Simulation summary

| formula | space group | system | method | remark | ω_max(Γ) [1/cm] |
|---|---|---|---|---|---|
| K2CaH3F | Immm | +0.5% biaxial strain in the (001) plane | PET-MAD-S 1.6 (machine-learned potential) | without LO-TO splitting | 1280 |
| La2YO3 | P-3m1 | +2.4% biaxial strain in the (0001) plane | MACE-MPA-0 (machine-learned potential) | without LO-TO splitting | 318 |